| crystal | symmetry | system | functional | remark | result |
|---|---|---|---|---|---|
| BaPtNiAl5 | Imm2 | (100) surface, 8.2 Å film | r²SCAN | - | surface energy 1.30 J/m2 |
| TiAl3-type Pd₃In | - | tungsten dopant on an indium site (W_In), 1 in 8 | PET-MAD-S 1.6 (machine-learned potential) | - | energy of substitution 1.82 eV |
| SrCuTaS₄ | P2₁/m, #11 | palladium dopant on a copper site (Pd_Cu), 1 in 4 | r2SCAN+D3(BJ)-ATM | doubtful: it relaxed to a cell whose proportions differ from the given one's by over 8% | energy of substitution 0.78 eV |
| TiTaPtAl3 | Amm2 | (110) surface, 8.2 Å film | PET-OMAD-S (machine-learned potential) | - | surface energy 2.15 J/m2 |